{"compound": "BaSrTe2(10-10) surface", "space_group": "R-3m", "system": "8.3 Å thick film", "method": "HSE06", "calculated minimum direct band gap [eV]": 1.424}
{"compound": "BeCdSSe(11-20) surface", "space_group": "P3m1", "system": "13.3 Å thick film", "method": "r²SCAN+rVV10", "E_vac − E_CBM [eV]": 3.5}
{"compound": "Cd4HgSTe4", "space_group": "R3m", "system": "Br substituting for S, 1 in 4", "method": "r²SCAN+rVV10", "substitutional energy [eV]": 0.3}
{"compound": "CoSb2O3Br2", "space_group": "P-1", "system": "two-dimensional structure, 2L", "method": "vdW-DF2", "remark": "not the ground state", "E_vac − E_CBM [eV]": 4.9}